formula & symmetry & case & functional & remark & result \\
\hline
Ga1 Mn1 Rh2 & Fm-3m, #225 & (110) slab, 6.3 Å thick film & DFT-PBEsol & - & WF 4.62 eV \\
N2 Nb1 Y1 & Pnma, #62 & neutral Nb monovacancy (V_Nb), 32-atom supercell, referenced to the pure elements & PET-OMat-S (machine-learned potential) & - & formation enthalpy 3.37 eV \\
trigonal potassium hexahydridosilicate & - & (11-20) slab, 7.9 Å thick film & r²SCAN+D4 & doubtful: it includes the strain energy of another functional's geometry & surface energy 0.50 J/m² \\
Ga8 S8 Se1 Te3 & Pmm2, #25 & - & PET-OMat-S (machine-learned potential) & - & volume per atom 26.7 Å³ per atom \\